First-principles data

Compound & Symmetry & System & Method & Remark & Energy of substitution [eV] \\
\hline
gold gallium telluride AuGaTe$_2$ & P1 & Bi on the Te site (Bi$_\text{Te}$) (site 1 of 4), substitution level 1/12 & rVV10 & - & 0.40 \\
Pt3Ni5 & Cmmm & Pd substituting for Pt (next to 8 Ni and 4 Pt), 1 in 12 & N12 & doubtful: it includes the strain energy of another functional's geometry & 0.24 \\
Pd$_2$Ni intermetallic & C2/m & Co on the Pd site (Co$_\text{Pd}$) (12-fold site), substitution level 1/24 & MACE-MPA-0 (machine-learned potential) & - & 0.17 \\
TiGa6 & P63/mmc & Mg substituting for Ti, 1 in 6 & r2SCAN+D3(BJ)-ATM & doubtful: it includes the strain energy of another functional's geometry & 1.96 \\